formula	space group	case	method	conduction-band effective mass [m0]
Sc2BiAlO6	R3, No. 146	[11-20], [0001] shear strain component = +6.75%	DFT (PBE)	0.90
niningerite (MgS)	-	ε_biax = +2.25% in the (111) plane	DFT (PBEsol)	0.34
LaHfNO2	Pmma, No. 51	at a pressure of 12 GPa	revTPSS	0.47
orthorhombic SiSe2	Ibam	-	r2SCAN+D3(BJ)	0.67
Sr2HfZrO6	I4/m	-1.5% biaxial strain in the (001) plane	DFT (PBE)	0.70
K2TaNbO6	Amm2, No. 38	-	DFT (PBE)	0.47
ordered Al0.75Ga0.25As	P-43m, No. 215	ε_biax = +4.5% in the (111) plane	r2SCAN meta-GGA	0.15
ordered Sn0.5Si0.5O2	C2, No. 5	-	DFT (PBEsol)	0.64
Si2GeO6	C222, No. 21	ε_biax = +3% in the (001) plane	DFT (PBE)	0.54
In2AlPSb2	Imm2, No. 44	-	r2SCAN+rVV10	0.07
ordered ZnSe0.6Te0.4	Imm2, No. 44	uniaxial [001] strain of +2%, laterally clamped	DFT (PBEsol)	0.08
β-NaS	P6_3/mmc, No. 194	ε_biax = +1% in the (0001) plane	GLLB-SC	0.61
InGa2Al3N6	Cm, No. 8	(010) plane strained biaxially by +2.4%, remaining dimensions unchanged	PBE+D3	0.20
ordered Ge1.5Si1.5N4	Imm2, No. 44	under uniaxial strain of +0.75% in the [100] direction	PBE+D3(BJ)	0.37
thortveitite-type Mg2As2O7	-	-	DFT (PBEsol)	0.40
PAsO4	Pnma	-	rev-vdW-DF2	1.17